First-principles data

When Nb3MoAl2C2 (P3m1, no. 156) is calculated with hybrid DFT (HSE06), the density of states within about 0.2 eV of the Fermi level is 0.308 states/eV per atom. We ran DFT-PBEsol on the (110) HfZrCSi surface (P4/mmm, no. 123) (d_slab = 10.0 Å) and found that its density of states within about 0.2 eV of the Fermi level is 0.220 states/eV per atom. When the (001) WNi8 surface (I4/mmm, no. 139) (d_slab = 3.5 Å) is calculated with WC, the density of states within about 0.2 eV of the Fermi level is 1.655 states/eV per atom. When the (11-20) surface of LaNiSi2 (R-3m) (7.8 Å film) is calculated with hybrid DFT (HSE06), the density of states within about 0.2 eV of the Fermi level is 0.257 states/eV per atom. We ran DFT (r2SCAN) on Ta2AlC MAX phase and found that its density of states within about 0.2 eV of the Fermi level is 0.306 states/eV per atom. When the (010) Nb8Fe surface (Fmmm, no. 69) (d_slab = 9.7 Å) is calculated with r2SCAN+rVV10, the density of states within about 0.2 eV of the Fermi level is 0.953 states/eV per atom. We ran hybrid DFT (HSE06) on the (001) surface of Sc5S2 (C2/c) (12.4 Å film) and found that its density of states within about 0.2 eV of the Fermi level is 0.721 states/eV per atom. We ran DFT (LDA) on the (100) Ir2NiO6 surface (P42/mnm, no. 136) (d_slab = 6.6 Å) and found that its density of states within about 0.2 eV of the Fermi level is 0.822 states/eV per atom, its spin polarisation near the Fermi level is -12.95 % and its largest spin moment on one atom is 0.719 μB. When a (100) slab of FePtNi (approximately 8 Å thick, indexed in the ordered unit cell, with Pd on the outermost Fe sites) is calculated with optB86b-vdW, the density of states within about 0.2 eV of the Fermi level is 1.052 states/eV per atom, the spin polarisation near the Fermi level is -38.03 % and the largest spin moment on one atom is 2.926 μB. We ran DFT-PBEsol on the (100) surface of AgSnBi (I4mm) (8.4 Å film) and found that its density of states within about 0.2 eV of the Fermi level is 0.466 states/eV per atom. When a (100) slab of AgCu4Al2 (approximately 8 Å thick, indexed in the ordered unit cell, with Ir on the outermost Ag sites) is calculated with DFT (r2SCAN), the density of states within about 0.2 eV of the Fermi level is 0.363 states/eV per atom. When the (10-10) Mg6Pt2Ag surface (P-3m1, no. 164) (d_slab = 8.0 Å) is calculated with DFT (r2SCAN) (remark: doubtful), the density of states within about 0.2 eV of the Fermi level is 0.352 states/eV per atom. When the (010) FeN2 surface (Pnnm, no. 58) (d_slab = 6.8 Å) is calculated with r2SCAN+rVV10, the density of states within about 0.2 eV of the Fermi level is 0.402 states/eV per atom. When the (100) Sc5SiSe4 surface (I4/m, no. 87) (d_slab = 17.1 Å) is calculated with DFT-PBEsol, the density of states within about 0.2 eV of the Fermi level is 0.464 states/eV per atom. When a (100) film of Fe4Ni5 (about 11 Å thick ({110} on the underlying cubic axes), with Mn for the outermost Fe) is calculated with DFT-PBEsol, the density of states within about 0.2 eV of the Fermi level is 0.986 states/eV per atom, the spin polarisation near the Fermi level is -64.34 % and the largest spin moment on one atom is 3.781 μB. We ran hybrid DFT (HSE06) on a (110) slab of Y5RuCu4 (thickness of about 7 Å, with substitution of the outermost Cu by Ag) and found that its density of states within about 0.2 eV of the Fermi level is 0.657 states/eV per atom. We ran HISS on the (100) surface of ZrMn2B2 (I4/mmm) (10.1 Å film) and found that its density of states within about 0.2 eV of the Fermi level is 0.329 states/eV per atom, its spin polarisation near the Fermi level is 6.12 % and its largest spin moment on one atom is 4.089 μB. When NdNi2Sb2 (P4/nmm, no. 129) is calculated with DFT-PBEsol, the density of states within about 0.2 eV of the Fermi level is 1.983 states/eV per atom, the spin polarisation near the Fermi level is 77.34 % and the largest spin moment on one atom is 3.308 μB. When Fe8Pt (I4/mmm) is calculated with HISS, the density of states within about 0.2 eV of the Fermi level is 0.313 states/eV per atom, the spin polarisation near the Fermi level is -43.08 % and the largest spin moment on one atom is 3.119 μB. When the (0001) Ir2Rh surface (P-3m1, no. 164) (d_slab = 6.6 Å) is calculated with HSEsol, the density of states within about 0.2 eV of the Fermi level is 0.757 states/eV per atom. When the (100) Mg2Pd3Zn4 surface (C2/m, no. 12) (d_slab = 8.3 Å) is calculated with DFT-PBEsol, the density of states within about 0.2 eV of the Fermi level is 0.336 states/eV per atom. We ran DFT (r2SCAN) on the (010) BaIr2Sn2 surface (Fddd, no. 70) (d_slab = 8.6 Å) and found that its density of states within about 0.2 eV of the Fermi level is 0.531 states/eV per atom. We ran vdW-DF-cx on the (101) LaRu2P2 surface (I4/mmm, no. 139) (d_slab = 11.3 Å) and found that its density of states within about 0.2 eV of the Fermi level is 0.713 states/eV per atom. We ran r2SCAN+rVV10 on the (11-20) surface of ZrNbCGe (P-3m1) (8.1 Å film) and found that its density of states within about 0.2 eV of the Fermi level is 0.499 states/eV per atom.